Simulation summary

With ωB97X-D3(BJ), we obtain for gaseous WOCl⁻ (triplet, anion of: chlorooxotungsten) (remark: a ground state's spin is unsure) a distance between the tungsten and oxygen atoms of 1.717 angstrom, a distance between the tungsten and chlorine atoms of 2.391 angstrom and a chlorine–tungsten–oxygen angle of 159 °.
Calculations on gaseous WOI4 with PBE0-D3(BJ) yield a W-O bond distance, center to ligand of 1.660 angstrom, a W-I bond distance, center to ligand of 2.667 angstrom, an intrinsic atomic orbital charge on the central W of 1.16 e and a central-atom W charge from Bader charge analysis of 2.04 e.
With ωB97X-D3(BJ), we obtain for the gas-phase reaction WCl5 + C6H5OH → W(OC6H5)Cl4 + HCl (second reactant: a molecular model of a phenolic hydroxyl; surface modeled: an oxidised carbon mask, or a resist) a distance between the newly bonded W and O atoms in the first product of 1.80 angstrom, a W–O Mayer bond order in the first product (new bond) of 1.25, a Hirshfeld partial charge on the W atom of the first product of 0.58 e, a r_H–Cl (new bond in product 2) of 1.28 angstrom and a BO_Mayer(H–Cl) of the new bond in product 2 of 0.99.
Calculations on the first transition state in the aqueous cleavage of the W-O bond of WO2(OH)-OWO2OH (a cluster model of WO3) by NH2OH (by its O) (3 further explicit waters, etchant at 1 mol/L, a path on which the metal first binds the new group; at this point: W-O forms and H transfer) with B3LYP-D4/C-PCM yield a distance between the central W and the leaving O of 1.871 angstrom, an abs(ν_imag) of 72 1/cm, a tungsten–oxygen separation along the forming bond of 3.238 angstrom and an entering group–reaction centre–leaving group angle of 68 °.
Calculations on gaseous WOCl4(AsH3) (name: (arsine)tetrachlorooxotungsten) with ωB97X-D3(BJ) yield a distance between the tungsten and oxygen atoms of 1.670 angstrom, a distance from the tungsten centre to a ligand chlorine atom of 2.303 angstrom, a distance between the tungsten and arsenic atoms of 2.856 angstrom, a narrowest As–W–Cl angle of 78 °, a widest angle at tungsten between W–As and W–Cl bonds of 82 ° and an arsenic–tungsten–oxygen angle of 178 °.
Calculations on gaseous W(OMe)2 (name: dimethoxotungsten) with ωB97X-D3(BJ) (remark: a ground state's spin is unsure) yield a distance from the tungsten centre to a ligand oxygen atom of 1.823 angstrom and an O–W–O valence angle of 180 °.
With B3LYP-D4/C-PCM, we obtain for the transition state in the aqueous cleavage of the W-O bond of WO2(OH)-OWO2OH (a cluster model of WO3) by OH⁻ (3 further explicit waters, etchant at 1 mol/L, hydrolysis; at this point: W-O breaks) a distance between the central W and the leaving O of 2.848 angstrom and an abs(ν_imag) of 54 1/cm.
Calculations on the first intermediate in HCl-induced W–O bond rupture in water for a WO2(OH)–OWO2OH cluster representing WO3 (3 further explicit waters, etchant at 1 mol/L, its parts already together, a path on which the metal first binds the new group; at this point: with the bond whole and a new group other than water on the metal) with B3LYP-D4/C-PCM yield a distance between the central W and the leaving O of 1.959 angstrom, a new W–Cl bond length of 2.398 angstrom and an angle between the newly formed bond and the leaving-group bond of 156 °.
With PBE0-D3(BJ), we obtain for gaseous WOCl4(CO) a W-O bond distance, center to ligand of 1.665 angstrom, a W-Cl bond distance, center to ligand of 2.298 angstrom, a W-C bond distance, center to ligand of 2.568 angstrom, an intrinsic atomic orbital charge on the central W of 1.50 e and a central-atom W charge from Bader charge analysis of 2.69 e.
With PBE0-D3(BJ), we obtain for gaseous WOF4(NMe3) a W-O bond distance, center to ligand of 1.677 angstrom, a W-F bond distance, center to ligand of 1.859 angstrom, a W-N bond distance, center to ligand of 2.500 angstrom, an intrinsic atomic orbital charge on the central W of 2.24 e and a central-atom W charge from Bader charge analysis of 3.29 e.
Calculations on gaseous WO2I⁺ (singlet, cation of: iododioxotungsten) with ωB97X-D3(BJ) yield a distance from the tungsten centre to a ligand oxygen atom of 1.668 angstrom, a distance between the tungsten and iodine atoms of 2.509 angstrom, a narrowest I–W–O angle of 106 °, a widest angle at tungsten between W–I and W–O bonds of 107 ° and an O–W–O valence angle of 105 °.